Calculated properties

Crystal	Method	Remark	E$_{th}$ (thermochemical, 0 K) [eV]
gas-phase ion-pair formation e⁻ + VCp(OH) → VCp⁺ + OH⁻ + e⁻	r2SCAN-D4//ωB97X-D3(BJ)	not checked against measurements	9.47